First-principles data

Formula & Symmetry & Case & Method & Result \\
\hline
NaIn2TiCl6 & R-3 & - & PBEsol & density 3.343 g/cm³; mean distance to the nearest neighbour 2.584 Å; lattice constant a 7.319 Å; lattice constant c 16.48 Å; mean distance from the Na site to its 6 nearest neighbours 2.761 Å \\
LiSc2RuO6 & C2/m & - & PBEsol & density 4.450 g/cm³; mean distance to the nearest neighbour 1.956 Å; lattice constant a 9.614 Å; lattice constant b 5.313 Å; lattice constant c 5.031 Å; β of the conventional cell 121.4 ° \\
ZnPbO3 & R32 & R32 site ordering, fraction of unlike pairs = 57% & HSE06 & density 8.684 g/cm³; mean distance to the nearest neighbour 2.058 Å; lattice constant a 5.414 Å; lattice constant c 28.98 Å \\
BaPdAgGa & R3m & - & r2SCAN & density 6.971 g/cm³; mean distance to the nearest neighbour 2.817 Å; lattice constant a 4.510 Å; lattice constant c 17.09 Å; mean distance from the Ag site to its 6 nearest neighbours 2.749 Å \\